Calculated properties

Within HISS, O vacancy near the amorphous SiO2/amorphous InGaZnO4 interface (depth in a-InGaZnO4 = 1.3 Å, relative to interface 1) (remark: one site in one model; the glass itself may hold the carrier; a lower structure may be missing; the same calculation in HSE06 missed its lab check) is found to have a transition level above valence band of amorphous InGaZnO4 (+2/0) of 3.35 eV.
a single oxygen vacancy flanked by 2 N that substitute for 2 O, near the interface of amorphous Al2O3 on amorphous InGaZnO4 (depth in a-Al2O3 = 5.1 Å, relative to interface 1) was studied in HISS (remark: one site in one model; the glass itself may hold the carrier; includes a wider rearrangement of the stack; the same calculation in HSE06 missed its lab check), where its transition level above valence band of amorphous InGaZnO4 (+4/+3) equals 0.96 eV.
Within TASK, oxygen vacancy with incorporated hydrogen near the interface between amorphous HfO2 and the amorphous InGaZnO4 beneath it (depth in a-InGaZnO4 = 2.4 Å, relative to interface 1) (remark: one site in one model; the glass itself may hold the carrier; the passivant doesn't stay bonded at the defect; includes a wider rearrangement of the stack; its depth differs with its charge; the same calculation in HSE06 missed its lab check) is found to have a transition level above valence band of amorphous InGaZnO4 (+3/+1) of 2.30 eV.